With optB86b-vdW on r2SCAN geometries, we obtain for vacancy-mediated Zn diffusion in molybdenum hemicarbide (Mo2C) (Pbcn) (on the Mo site, paired with a V_Mo, axes a < c < b) (remark: not checked against measurements; activation energies built on it missed their lab check) an E_m along [001] of 2.74 eV, an upper bound on the barrier to 3D long-range migration, E_m of 2.83 eV and an energy of the highest solute–vacancy exchange transition state above the lowest-energy solute–vacancy pair of 2.65 eV.